Relaxed structures from a DFT study of these cases:
- P on Si's site with added H near the interface of SiO2 on Si(001)
- P on Si's site near the interface of SiO2 on Si(001)

They can include metastable forms and reference structures, such as a clean host or a free molecule. Learned potentials proposed many of the starting structures, and made any amorphous part.

A periodic cell (H6O86PSi165, charge +1), relaxed in HSE06:
258
Lattice="12.1738 0 0 0 12.1738 0 -0.3008 0.1299 29.8115" pbc="T T T"
O 0.962 8.322 0.025
O 5.964 6.068 0.123
Si 9.335 11.249 0.135
O 3.797 1.366 0.251
Si 2.453 8.954 0.41
O 10.377 10.074 0.492
Si 2.242 0.915 0.55
Si 4.479 5.548 0.647
Si 11.723 7.674 0.646
Si 7.09 10.558 0.637
Si 5.28 1.904 0.702
Si 7.453 6.605 0.679
Si 11.871 3.895 0.752
Si 9.53 3.266 0.914
O 9.848 0.275 1.072
Si 2.284 10.976 1.692
Si 3.49 7.33 1.823
Si 6.08 0.061 1.935
Si 7.173 8.577 1.933
Si 10.875 9.42 1.929
Si 1.076 2.417 1.959
Si 8.376 4.945 2.048
Si 12.066 5.857 1.996
Si 4.793 3.722 2.068
Si 9.619 1.385 2.248
Si 4.13 11.551 3.147
Si 5.289 7.997 3.235
Si 0.469 10.413 3.168
Si 2.881 3.132 3.309
Si 1.73 6.631 3.257
Si 9 9.075 3.333
Si 6.6 4.267 3.418
Si 10.204 5.539 3.391
Si 7.755 0.674 3.45
Si 11.541 1.774 3.463
Si 1.067 8.536 4.532
Si 3.489 1.209 4.555
Si 5.932 6.162 4.633
Si 4.693 9.787 4.618
Si 10.816 3.663 4.699
Si 2.307 4.902 4.717
Si 8.385 10.938 4.669
Si 12.06 12.094 4.731
Si 7.136 2.461 4.799
Si 9.585 7.319 4.758
Si 1.719 0.6 6.007
Si 5.259 1.81 6.026
Si 0.457 4.295 6.041
Si 4.139 5.513 6.028
Si 11.456 7.95 6
Si 2.866 9.141 5.956
Si 6.527 10.349 5.997
Si 8.994 3.053 6.079
Si 7.726 6.716 6.053
Si 10.188 11.541 6.051
Si 9.569 1.206 7.404
Si 1.06 2.438 7.355
Si 4.691 3.657 7.37
Si 8.337 4.88 7.404
Si 12.019 6.122 7.379
Si 3.485 7.334 7.358
Si 7.106 8.538 7.391
Si 10.794 9.722 7.396
Si 2.29 10.952 7.356
Si 5.907 12.159 7.375
Si 11.401 1.84 8.721
Si 2.87 3.055 8.725
Si 6.502 4.252 8.749
Si 10.173 5.516 8.724
Si 1.673 6.706 8.728
Si 8.937 9.129 8.736
Si 0.454 10.363 8.704
Si 4.095 11.53 8.742
Si 7.715 0.617 8.75
Si 5.288 7.919 8.755
Si 11.992 12.176 10.049
Si 3.481 1.213 10.058
Si 7.093 2.444 10.125
Si 10.776 3.68 10.069
Si 2.27 4.873 10.092
Si 5.87 6.071 10.113
Si 9.505 7.297 10.098
Si 1.049 8.539 10.056
Si 4.67 9.717 10.133
Si 8.324 10.955 10.093
Si 1.658 0.555 11.377
Si 8.938 3.098 11.436
Si 0.446 4.249 11.425
Si 11.361 7.963 11.354
Si 10.166 11.592 11.409
Si 5.243 1.843 11.486
Si 4.058 5.465 11.514
Si 7.679 6.678 11.484
Si 2.836 9.069 11.484
Si 6.493 10.361 11.465
Si 9.566 1.27 12.741
Si 1.045 2.352 12.727
Si 11.957 6.135 12.667
Si 10.748 9.752 12.738
Si 7.03 8.509 12.81
Si 2.241 10.927 12.765
Si 5.897 12.206 12.816
Si 4.618 3.649 12.917
Si 8.251 4.847 12.879
Si 3.4 7.245 12.913
Si 10.182 5.567 14.04
Si 7.755 0.741 14.106
Si 11.41 1.809 14.093
Si 8.884 9.186 14.055
Si 0.417 10.287 14.09
Si 4.052 11.554 14.122
Si 2.751 2.928 14.238
Si 1.473 6.622 14.214
Si 6.43 4.214 14.327
Si 5.223 7.929 14.25
Si 11.043 3.791 15.309
P 1.35 4.504 15.286
Si 9.58 7.408 15.386
Si 8.325 11.062 15.357
Si 12.003 12.131 15.423
Si 3.538 1.109 15.632
Si 5.792 6.1 15.613
Si 0.986 8.514 15.591
Si 4.672 9.804 15.583
Si 7.202 2.402 15.711
Si 7.847 6.576 16.67
Si 6.434 10.916 16.716
Si 10.2 11.389 16.712
Si 1.711 0.166 16.808
Si 9.05 3.606 16.825
Si 11.154 8.417 16.835
Si 2.749 9.404 16.901
Si 5.569 1.035 16.961
O 8.389 5.08 17.07
O 10.626 9.897 17.241
Si 2.059 4.859 17.395
Si 4.34 5.602 17.436
O 2.173 10.866 17.375
O 1.007 6.026 17.778
H 9.931 0.085 17.885
O 7.754 7.576 17.953
O 1.237 1.043 18.094
O 7.001 10.185 18.084
H 5.061 4.538 18.193
O 3.071 8.508 18.246
O 9.373 3.117 18.345
O 11.329 7.723 18.291
O 1.717 3.607 18.359
O 10.806 5.242 18.77
Si 11.971 6.351 18.814
Si 4.198 7.483 18.833
Si 7.082 8.752 18.835
Si 1.803 2.166 19.103
O 5.55 8.322 19.093
Si 4.802 1.172 19.238
O 3.365 1.924 19.385
Si 9.86 4.157 19.508
O 4.6 11.841 19.843
O 5.835 2.009 20.149
O 0.468 6.461 20.245
O 7.942 8.898 20.185
O 8.615 4.851 20.262
O 3.81 6.895 20.314
O 0.895 2.104 20.433
O 10.768 3.367 20.54
H 2.289 11.079 20.589
O 6.213 5.804 20.739
O 8.188 1.433 21.066
Si 3.638 11.345 21.088
O 10.782 0.845 21.183
Si 11.653 2.218 21.211
O 8.922 11.126 21.172
Si 7.467 5.004 21.388
H 2.492 8.055 21.36
Si 6.752 2.028 21.481
Si 4.887 6.41 21.456
Si 8.204 9.734 21.549
Si 9.292 0.428 21.681
Si 0.564 7.042 21.74
O 4.226 10.001 21.764
O 6.961 3.564 21.916
O 1.693 8.178 21.878
O 11.318 7.692 22.1
O 3.598 0.35 22.192
O 4.197 5.245 22.32
O 5.308 7.697 22.319
O 6.775 9.947 22.265
O 9.157 8.985 22.59
O 6.05 1.192 22.689
O 11.894 2.687 22.734
O 0.836 5.742 22.657
O 7.934 5.848 22.686
Si 5.359 9.277 22.651
Si 4.51 1.178 23.23
O 4.014 2.708 23.168
O 9.148 0.561 23.285
O 10.056 4.559 23.259
Si 10.391 8.24 23.285
Si 3.99 4.253 23.58
Si 11.112 3.517 23.887
Si 9.017 5.635 23.872
O 2.553 4.544 24.227
Si 1.168 5.34 24.176
O 9.789 7.019 24.166
O 5.122 9.462 24.244
O 11.281 9.174 24.262
O 11.388 0.214 24.471
Si 9.955 0.934 24.624
O 4.349 0.5 24.701
O 0.025 4.341 24.749
O 5.121 4.537 24.703
O 10.236 2.513 24.791
O 1.243 6.687 25.04
O 1.797 11.997 24.967
O 8.366 5.105 25.244
O 4.84 7.08 25.174
Si 5.505 8.515 25.509
Si 0.318 12.142 25.609
O 7.127 8.481 25.666
Si 3.181 0.124 25.768
O 9.146 0.447 25.911
Si 4.979 5.638 25.882
Si 11.233 9.386 25.874
O 9.653 9.429 26.19
O -0.154 10.745 26.313
Si 1.188 7.389 26.489
O 2.322 8.54 26.527
O 0.389 1.307 26.554
O -0.243 8.134 26.641
Si 7.765 5.088 26.74
Si 8.127 9.275 26.671
O 3.396 11.022 26.733
O 2.975 1.401 26.752
O 3.704 5.237 26.764
O 6.303 5.767 26.781
O 7.51 10.765 26.815
O 4.871 8.986 26.927
O 7.465 3.577 27.207
Si 8.316 12.117 27.181
Si 3.374 9.503 27.281
Si 1.609 1.926 27.459
O 1.779 3.547 27.615
O 1.43 6.212 27.593
O 7.285 1.057 27.704
O 8.754 5.902 27.735
Si 2.506 5 27.809
O 8.182 8.496 28.083
Si 7.276 2.514 28.397
O 9.317 11.768 28.399
Si 8.743 7.148 28.801
O 1.287 1.218 28.882
O 3.022 9.417 28.864
O 5.882 2.568 29.24
H -0.201 4.256 29.154
H 6.005 10.48 29.205
O 3.176 5.144 29.274
O 10.268 7.405 29.34
O 8.537 2.777 29.366

A periodic cell (H6O86PSi165, net moment 1 μB), relaxed in HSE06:
258
Lattice="12.1738 0 0 0 12.1738 0 -0.3008 0.1299 29.8115" pbc="T T T"
O 0.969 8.325 0.028
O 5.971 6.071 0.125
Si 9.344 11.252 0.136
O 3.806 1.368 0.25
Si 2.461 8.957 0.415
O 10.388 10.081 0.498
Si 2.252 0.916 0.556
Si 7.099 10.561 0.642
Si 5.289 1.904 0.707
Si 4.486 5.55 0.652
Si 7.459 6.61 0.684
Si 11.73 7.677 0.653
Si 11.881 3.898 0.758
Si 9.539 3.271 0.92
O 9.852 0.286 1.064
Si 2.295 10.977 1.698
Si 3.498 7.332 1.829
Si 6.088 0.063 1.942
Si 7.18 8.581 1.939
Si 10.884 9.424 1.935
Si 1.086 2.418 1.963
Si 12.076 5.86 2.002
Si 4.802 3.723 2.071
Si 8.385 4.951 2.052
Si 9.627 1.389 2.25
Si 5.296 7.999 3.244
Si 0.479 10.413 3.174
Si 4.139 11.552 3.156
Si 2.89 3.132 3.316
Si 1.738 6.632 3.265
Si 9.009 9.079 3.339
Si 6.608 4.27 3.422
Si 10.214 5.542 3.396
Si 7.765 0.677 3.455
Si 11.55 1.773 3.466
Si 1.074 8.536 4.541
Si 3.496 1.209 4.565
Si 5.94 6.163 4.642
Si 4.701 9.788 4.628
Si 10.826 3.663 4.702
Si 2.316 4.902 4.725
Si 8.393 10.942 4.676
Si 12.071 12.094 4.736
Si 7.146 2.465 4.802
Si 9.594 7.322 4.764
Si 1.725 0.599 6.018
Si 5.269 1.816 6.03
Si 0.465 4.293 6.049
Si 4.146 5.514 6.038
Si 11.464 7.951 6.01
Si 2.872 9.142 5.966
Si 6.535 10.353 6.006
Si 9.005 3.054 6.083
Si 7.737 6.717 6.059
Si 10.2 11.541 6.055
Si 9.586 1.207 7.406
Si 1.067 2.437 7.368
Si 4.699 3.658 7.381
Si 8.351 4.881 7.41
Si 12.026 6.12 7.389
Si 3.489 7.335 7.368
Si 7.119 8.54 7.398
Si 10.802 9.724 7.405
Si 2.292 10.949 7.37
Si 5.915 12.167 7.381
Si 7.735 0.615 8.747
Si 11.409 1.841 8.739
Si 2.876 3.058 8.737
Si 10.184 5.51 8.739
Si 1.677 6.704 8.74
Si 8.95 9.126 8.748
Si 0.456 10.362 8.724
Si 4.099 11.543 8.748
Si 6.517 4.251 8.752
Si 5.298 7.924 8.756
Si 3.476 1.217 10.077
Si 7.122 2.439 10.119
Si 10.79 3.679 10.095
Si 2.27 4.872 10.106
Si 5.88 6.075 10.108
Si 9.515 7.293 10.111
Si 1.042 8.529 10.073
Si 4.683 9.73 10.126
Si 8.336 10.956 10.099
Si 11.995 12.178 10.072
Si 1.645 0.582 11.413
Si 11.365 7.933 11.392
Si 10.166 11.593 11.432
Si 5.275 1.835 11.464
Si 8.948 3.096 11.458
Si 0.456 4.25 11.46
Si 4.072 5.468 11.504
Si 7.684 6.669 11.487
Si 2.848 9.085 11.463
Si 6.504 10.363 11.468
Si 11.975 6.116 12.733
Si 9.584 1.274 12.775
Si 1.051 2.376 12.796
Si 7.048 8.509 12.806
Si 10.751 9.743 12.75
Si 2.242 10.929 12.761
Si 5.911 12.207 12.82
Si 4.672 3.639 12.874
Si 8.278 4.858 12.897
Si 3.425 7.277 12.879
Si 7.753 0.75 14.129
Si 10.194 5.513 14.108
Si 8.889 9.175 14.072
Si 0.423 10.285 14.094
Si 4.055 11.549 14.115
Si 11.384 1.862 14.167
Si 2.843 2.96 14.211
Si 1.558 6.628 14.202
Si 5.234 7.933 14.228
Si 6.437 4.21 14.319
P 1.515 4.538 15.204
Si 9.567 7.379 15.397
Si 8.317 11.056 15.366
Si 11.981 12.128 15.418
Si 10.843 3.741 15.49
Si 3.509 1.104 15.605
Si 5.775 6.104 15.592
Si 0.996 8.501 15.578
Si 4.67 9.793 15.568
Si 7.104 2.382 15.742
Si 7.81 6.573 16.674
Si 6.414 10.913 16.712
Si 10.2 11.361 16.717
Si 1.689 0.163 16.785
Si 8.875 3.571 16.836
Si 11.157 8.386 16.819
Si 5.499 1.005 16.947
Si 2.745 9.404 16.889
O 8.267 5.073 17.135
O 10.635 9.867 17.239
Si 2.105 4.858 17.332
Si 4.367 5.627 17.448
O 2.183 10.873 17.357
O 1.016 5.986 17.753
O 7.707 7.596 17.942
H 9.938 12.221 17.899
O 1.239 1.024 18.093
O 6.978 10.205 18.096
H 5.123 4.597 18.218
O 3.073 8.524 18.247
O 1.771 3.586 18.284
O 11.34 7.683 18.273
O 9.238 3.099 18.369
O 10.778 5.198 18.717
Si 11.962 6.289 18.767
Si 4.204 7.503 18.833
Si 7.064 8.771 18.838
Si 1.803 2.173 19.069
O 5.538 8.357 19.149
Si 4.782 1.16 19.23
O 3.349 1.908 19.42
Si 9.807 4.148 19.474
O 4.593 11.834 19.859
O 5.833 1.993 20.132
O 0.416 6.378 20.226
O 7.949 8.906 20.178
O 8.614 4.895 20.271
O 3.796 6.908 20.316
O 0.87 2.15 20.389
O 10.711 3.36 20.519
H 2.276 11.079 20.606
O 6.2 5.821 20.745
O 8.187 1.439 21.072
Si 3.626 11.349 21.096
O 10.784 0.849 21.178
Si 11.634 2.238 21.174
O 8.92 11.132 21.173
H 2.468 8 21.271
Si 7.456 5.017 21.383
Si 6.744 2.031 21.462
Si 4.873 6.423 21.454
Si 8.204 9.737 21.542
Si 9.294 0.435 21.675
Si 0.544 7.012 21.692
O 1.667 8.159 21.779
O 4.217 10.013 21.789
O 6.947 3.57 21.893
O 11.309 7.671 22.088
O 3.584 0.355 22.204
O 4.187 5.254 22.32
O 5.292 7.702 22.333
O 6.777 9.942 22.265
O 0.848 5.744 22.647
O 9.163 8.993 22.584
O 6.046 1.201 22.68
O 11.887 2.708 22.701
O 7.91 5.845 22.7
Si 5.357 9.282 22.655
Si 4.509 1.184 23.226
O 4.012 2.714 23.174
O 9.156 0.558 23.283
O 10.048 4.569 23.251
Si 10.392 8.234 23.271
Si 3.99 4.26 23.577
Si 11.113 3.526 23.863
Si 9.008 5.639 23.868
O 2.555 4.549 24.234
Si 1.171 5.345 24.165
O 9.78 7.024 24.161
O 11.29 9.163 24.25
O 5.133 9.468 24.253
O 11.401 0.221 24.465
Si 9.966 0.94 24.614
O 4.359 0.507 24.703
O 0.025 4.347 24.732
O 5.124 4.544 24.699
O 10.246 2.519 24.775
O 1.247 6.69 25.035
O 1.808 12.001 24.965
O 8.374 5.106 25.25
O 4.843 7.085 25.183
Si 5.512 8.519 25.514
Si 0.327 12.144 25.604
O 7.134 8.48 25.674
Si 3.191 0.127 25.767
O 9.167 0.456 25.912
Si 4.984 5.64 25.881
Si 11.242 9.382 25.86
O 9.663 9.429 26.18
O -0.146 10.742 26.299
Si 1.196 7.388 26.484
O 2.331 8.539 26.527
O 0.399 1.303 26.557
O -0.234 8.135 26.635
Si 7.771 5.092 26.743
Si 8.138 9.278 26.669
O 3.403 11.022 26.731
O 2.984 1.401 26.755
O 3.714 5.233 26.768
O 6.308 5.768 26.781
O 7.525 10.772 26.806
O 4.879 8.989 26.933
O 7.472 3.582 27.213
Si 8.334 12.122 27.178
Si 3.381 9.505 27.282
Si 1.618 1.924 27.463
O 1.787 3.545 27.617
O 1.437 6.211 27.587
O 7.302 1.061 27.704
O 8.757 5.909 27.739
Si 2.513 5 27.81
O 8.197 8.506 28.084
Si 7.288 2.516 28.402
O 9.329 11.765 28.398
Si 8.75 7.155 28.806
O 1.296 1.216 28.886
O 3.026 9.42 28.864
O 5.893 2.564 29.243
H -0.193 4.258 29.159
H 6.016 10.484 29.208
O 3.181 5.149 29.276
O 10.275 7.409 29.344
O 8.548 2.784 29.369

A periodic cell (H6O86PSi165, charge -1), relaxed in HSE06:
258
Lattice="12.1738 0 0 0 12.1738 0 -0.3008 0.1299 29.8115" pbc="T T T"
O 0.971 8.326 0.028
O 5.974 6.072 0.125
Si 9.348 11.254 0.137
O 3.811 1.369 0.247
Si 2.463 8.956 0.418
O 10.396 10.087 0.5
Si 2.257 0.916 0.56
Si 7.104 10.562 0.646
Si 5.293 1.904 0.711
Si 4.489 5.55 0.654
Si 7.461 6.612 0.689
Si 11.732 7.678 0.658
Si 11.887 3.9 0.761
Si 9.545 3.275 0.925
O 9.854 0.296 1.053
Si 2.301 10.977 1.702
Si 3.502 7.332 1.833
Si 6.094 0.064 1.947
Si 7.185 8.582 1.944
Si 10.889 9.427 1.939
Si 1.093 2.42 1.966
Si 12.081 5.862 2.005
Si 4.807 3.724 2.074
Si 8.39 4.954 2.056
Si 9.634 1.39 2.252
Si 5.301 8 3.249
Si 0.487 10.412 3.178
Si 4.145 11.552 3.162
Si 2.896 3.132 3.321
Si 1.744 6.633 3.271
Si 9.015 9.081 3.344
Si 6.614 4.272 3.425
Si 10.22 5.543 3.401
Si 7.773 0.678 3.458
Si 11.557 1.772 3.468
Si 1.08 8.536 4.547
Si 3.503 1.209 4.572
Si 5.946 6.164 4.648
Si 4.707 9.789 4.635
Si 10.833 3.663 4.706
Si 2.323 4.902 4.731
Si 8.4 10.944 4.681
Si 12.08 12.095 4.739
Si 7.155 2.467 4.805
Si 9.603 7.324 4.769
Si 1.731 0.599 6.027
Si 5.279 1.819 6.034
Si 4.153 5.515 6.046
Si 11.471 7.951 6.018
Si 2.877 9.144 5.974
Si 6.543 10.354 6.013
Si 9.014 3.055 6.088
Si 0.472 4.293 6.055
Si 7.746 6.718 6.064
Si 10.211 11.542 6.059
Si 9.6 1.208 7.41
Si 1.074 2.437 7.377
Si 4.708 3.658 7.388
Si 8.363 4.883 7.416
Si 12.033 6.118 7.396
Si 3.495 7.337 7.376
Si 7.129 8.541 7.403
Si 10.81 9.726 7.412
Si 2.297 10.949 7.381
Si 5.924 12.172 7.385
Si 7.75 0.614 8.748
Si 2.884 3.059 8.745
Si 1.684 6.703 8.749
Si 0.459 10.362 8.739
Si 11.418 1.843 8.752
Si 6.529 4.252 8.757
Si 10.195 5.507 8.751
Si 5.308 7.925 8.759
Si 8.959 9.126 8.757
Si 4.106 11.552 8.751
Si 3.478 1.219 10.088
Si 7.144 2.438 10.118
Si 10.803 3.679 10.115
Si 2.275 4.871 10.116
Si 5.892 6.078 10.111
Si 9.524 7.293 10.119
Si 1.04 8.524 10.085
Si 4.696 9.739 10.122
Si 8.347 10.959 10.106
Si 12 12.179 10.088
Si 1.642 0.6 11.434
Si 11.369 7.916 11.418
Si 5.296 1.832 11.451
Si 8.957 3.096 11.475
Si 0.469 4.253 11.485
Si 4.085 5.468 11.503
Si 7.697 6.663 11.493
Si 2.859 9.096 11.452
Si 6.514 10.366 11.472
Si 10.168 11.603 11.451
Si 9.611 1.287 12.804
Si 1.048 2.388 12.84
Si 11.975 6.101 12.775
Si 7.063 8.509 12.803
Si 10.754 9.741 12.754
Si 2.246 10.932 12.756
Si 5.925 12.212 12.824
Si 4.712 3.631 12.855
Si 8.317 4.867 12.919
Si 3.444 7.295 12.86
Si 7.759 0.761 14.142
Si 8.897 9.167 14.083
Si 0.424 10.298 14.094
Si 4.061 11.546 14.108
Si 11.36 1.942 14.23
Si 2.895 2.965 14.189
Si 10.222 5.438 14.182
Si 1.596 6.645 14.183
Si 5.247 7.931 14.216
Si 6.46 4.204 14.313
P 1.565 4.549 15.137
Si 9.574 7.354 15.391
Si 8.315 11.054 15.368
Si 11.967 12.15 15.4
Si 3.497 1.099 15.59
Si 5.777 6.101 15.577
Si 1.001 8.505 15.561
Si 4.672 9.786 15.556
Si 10.911 3.768 15.684
Si 7.08 2.379 15.765
Si 7.806 6.569 16.669
Si 6.405 10.912 16.707
Si 10.206 11.357 16.708
Si 1.672 0.161 16.764
Si 8.846 3.571 16.814
Si 11.159 8.377 16.803
Si 5.469 0.99 16.934
Si 2.742 9.408 16.873
O 8.228 5.075 17.164
O 10.641 9.86 17.227
Si 2.099 4.849 17.28
O 2.187 10.878 17.341
Si 4.357 5.631 17.427
O 1.007 5.96 17.739
O 7.693 7.606 17.931
H 9.944 12.206 17.898
O 1.236 1.007 18.089
O 6.956 10.211 18.104
O 1.801 3.57 18.241
H 5.118 4.613 18.21
O 3.07 8.535 18.24
O 11.357 7.684 18.263
O 9.185 3.105 18.374
O 10.75 5.22 18.751
Si 11.958 6.279 18.75
Si 4.195 7.502 18.817
Si 7.05 8.771 18.83
Si 1.796 2.171 19.043
Si 4.766 1.151 19.215
O 5.529 8.351 19.163
O 3.332 1.89 19.438
Si 9.772 4.15 19.461
O 4.59 11.829 19.869
O 5.819 1.985 20.124
O 0.429 6.38 20.209
O 7.94 8.904 20.172
O 8.594 4.902 20.285
O 3.778 6.911 20.306
O 0.847 2.173 20.358
O 10.669 3.356 20.515
H 2.265 11.075 20.607
O 6.18 5.824 20.751
O 8.176 1.443 21.078
Si 11.616 2.245 21.148
Si 3.615 11.35 21.095
O 10.776 0.847 21.172
O 8.905 11.134 21.168
H 2.455 8.009 21.251
Si 7.433 5.015 21.384
Si 4.848 6.427 21.444
Si 6.727 2.03 21.451
Si 8.195 9.734 21.531
Si 9.285 0.436 21.666
Si 0.543 7.007 21.674
O 1.665 8.155 21.781
O 4.206 10.019 21.8
O 6.919 3.568 21.893
O 11.307 7.661 22.081
O 3.564 0.352 22.21
O 4.163 5.258 22.317
O 5.266 7.699 22.337
O 6.771 9.929 22.267
O 0.847 5.741 22.638
O 9.164 8.997 22.573
O 6.032 1.197 22.673
O 11.877 2.711 22.68
O 7.883 5.837 22.711
Si 5.346 9.279 22.653
Si 4.497 1.182 23.22
O 4.001 2.713 23.176
O 10.038 4.573 23.242
O 9.154 0.547 23.279
Si 10.388 8.23 23.257
Si 3.979 4.261 23.57
Si 11.106 3.527 23.842
Si 8.997 5.639 23.862
O 2.549 4.547 24.239
Si 1.164 5.343 24.154
O 9.768 7.026 24.151
O 11.286 9.157 24.242
O 5.131 9.468 24.255
O 11.403 0.224 24.463
Si 9.964 0.939 24.605
O 4.356 0.508 24.701
O 0.016 4.345 24.718
O 5.119 4.546 24.69
O 10.241 2.519 24.759
O 1.24 6.687 25.029
O 1.805 12.001 24.964
O 4.839 7.085 25.186
O 8.381 5.105 25.253
Si 5.51 8.519 25.513
Si 0.325 12.143 25.602
O 7.132 8.479 25.677
Si 3.19 0.125 25.764
O 9.172 0.459 25.909
Si 4.983 5.636 25.876
Si 11.241 9.377 25.851
O 9.662 9.426 26.177
O -0.149 10.739 26.291
Si 1.195 7.384 26.478
O 2.331 8.535 26.523
O 0.398 1.299 26.561
O -0.235 8.133 26.631
Si 7.773 5.092 26.744
Si 8.139 9.279 26.669
O 3.399 11.019 26.728
O 2.983 1.398 26.756
O 3.715 5.227 26.766
O 6.308 5.763 26.775
O 7.529 10.774 26.802
O 4.878 8.989 26.933
O 7.476 3.583 27.216
Si 8.34 12.122 27.176
Si 3.378 9.502 27.281
Si 1.619 1.92 27.466
O 1.789 3.542 27.619
O 1.438 6.207 27.582
O 7.311 1.063 27.705
O 8.755 5.914 27.741
Si 2.515 4.998 27.81
O 8.2 8.509 28.085
Si 7.295 2.517 28.407
O 9.334 11.759 28.395
Si 8.75 7.158 28.811
O 1.3 1.213 28.888
O 3.023 9.418 28.862
O 5.899 2.562 29.244
H -0.191 4.26 29.161
H 6.023 10.486 29.21
O 3.184 5.152 29.274
O 10.277 7.412 29.345
O 8.555 2.788 29.37
